DFT results

AlSb (F-43m), (110) surface, 6.6 Å film
functional: DFT-PBE
surface energy σ: 0.58 J m-2

Ca2NH (11-20) (P-3m1, #164), 10.4 Å film
functional: WC
remark: doubtful: it includes the strain energy of another functional's geometry
surface energy σ: 1.03 J m-2

LaYO3 (11-20) (P-3m1, #164), 7.6 Å film
functional: DFT-PBE
remark: doubtful: it includes the strain energy of another functional's geometry
surface energy σ: 1.15 J m-2

rutile-type WO2 (100), 12.5 Å film
functional: PET-OMAD-S (machine-learned potential)
surface energy σ: 1.64 J m-2

InAlCTe (11-20) (R3m, #160), 7.7 Å film
functional: DFT-PBE
remark: doubtful: it includes the strain energy of another functional's geometry
surface energy σ: 0.64 J m-2

Li2AuGa (110) (F-43m, #216), 4.4 Å film
functional: PET-OMat-S (machine-learned potential)
surface energy σ: 0.65 J m-2

LiInO2 (I41/amd), (001) surface, 4.6 Å film
functional: DFT-PBE
remark: doubtful: it includes the strain energy of another functional's geometry
surface energy σ: 0.72 J m-2

bcc In (001), 13.3 Å film
functional: DFT-r2SCAN
remark: doubtful: it includes the strain energy of another functional's geometry
surface energy σ: 0.47 J m-2
expt.: In (I4/mmm): mean surface energy 0.63 J/m² (generally measured just below the melting point)

LuNi2B2C (100) (I4/mmm, #139), 5.1 Å film
functional: DFT-PBE
remark: doubtful: it includes the strain energy of another functional's geometry
surface energy σ: 2.30 J m-2

GaAlP2 (010) (Pmc21, #26), 6.7 Å film
functional: revPBE+D3(BJ)
remark: doubtful: it includes the strain energy of another functional's geometry
surface energy σ: 1.20 J m-2

CuP2 (P21/c), (001) surface, 3.4 Å film
functional: DFT-PBE
remark: doubtful: it includes the strain energy of another functional's geometry
surface energy σ: 0.81 J m-2

antifluorite K2S (111), 8.5 Å film
functional: DFT-PBEsol
surface energy σ: 0.19 J m-2

Na2PbO2 (010) (P212121, #19), 10.1 Å film
functional: DFT-r2SCAN
remark: doubtful: it includes the strain energy of another functional's geometry
surface energy σ: 0.78 J m-2

BCT-ZnO (100), 8.3 Å film
functional: DFT-PBE
remark: doubtful: it includes the strain energy of another functional's geometry
surface energy σ: 0.61 J m-2

EuCo2Si2 (I4/mmm), (101) surface, 7.3 Å film
functional: PET-OMat-S (machine-learned potential)
surface energy σ: 1.67 J m-2

Cu2TlSe2 (101) (I4/mmm, #139), 11.0 Å film
functional: DFT-PBE
remark: doubtful: it includes the strain energy of another functional's geometry
surface energy σ: 0.33 J m-2

Cu2Al3 (P-3m1), (10-10) surface, 14.4 Å film
functional: DFT-PBE
surface energy σ: 1.35 J m-2

TiWAl4 (Amm2), (010) surface, 3.8 Å film
functional: SevenNet-l3i5 (machine-learned potential)
surface energy σ: 1.81 J m-2

Pd3P (010) (Pnma, #62), 11.1 Å film
functional: DFT-PBE
remark: doubtful: it includes the strain energy of another functional's geometry
surface energy σ: 1.14 J m-2

Hf3TiC2N2 (110) (P4mm, #99), 4.5 Å film
functional: vdW-DF-C09
remark: doubtful: it includes the strain energy of another functional's geometry
surface energy σ: 2.18 J m-2

ZnSb2O6 (P42/mnm), (001) surface, 18.7 Å film
functional: SevenNet-0 (machine-learned potential)
surface energy σ: 1.73 J m-2

BeGeAs2 (R3m), (11-20) surface, 3.9 Å film
functional: PET-MAD-S 1.6 (machine-learned potential)
surface energy σ: 0.68 J m-2

Co2NiSi6 (100) (Immm, #71), 5.7 Å film
functional: vdW-DF-cx
remark: doubtful: it includes the strain energy of another functional's geometry
surface energy σ: 2.05 J m-2

WMo (001) (P21/m, #11), 15.4 Å film
functional: EAM (force field)
surface energy σ: 3.12 J m-2